First-principles data

## a free-standing (011) film of 8 cation layers cut from non-polar orthorhombic (Pbcn) HfO2, indexed on a 4.9 × 5.7 × 5.2 Å cell, with 3 H2O taken up on each face per 38 Å² cell
r²SCAN+rVV10 results
remark: not checked against measurements
separation of cation layers 1 and 2 (layer 1 outermost, mean of the two faces): 1.905 Å
separation of cation layers 2 and 3 (layer 1 outermost, mean of the two faces): 1.943 Å
separation of cation layers 3 and 4 (layer 1 outermost, mean of the two faces): 1.931 Å
separation of cation layers 4 and 5 (layer 1 outermost, mean of the two faces): 1.916 Å